Calculated properties

DFT (r2SCAN) run on C_O point defect close to the interface of amorphous HfO₂ on amorphous In₃GaZn₂O₈, at a depth of 0.5 Å in amorphous In₃GaZn₂O₈ from interface 1 (remark: one site in one model; one charge is only metastable; the glass itself may hold the carrier; the defect moves or rebonds away from this site; includes a wider rearrangement of the stack; the same calculation in HSE06 missed its lab check) finished: Fermi level above the amorphous In₃GaZn₂O₈ VBM at which charge states +6 and +4 have equal formation energy = 1.97 eV, Fermi level above the amorphous In₃GaZn₂O₈ VBM at which charge states +6 and +2 have equal formation energy = 1.62 eV